Task: estimate the r²SCAN result for interstitial H near the interface of monoclinic HfO2(001) on amorphous SiO2 (3.4 Å into the amorphous SiO2 from interface 2, bonded to 1 O at charge +1, bonded to 1 Si at charge -1) (remark: one site in one model; a metastable level in HSE06; the same calculation in HSE06 missed its lab check).
Answer: E(0/-1) − Ev, m-HfO₂ 1.84 eV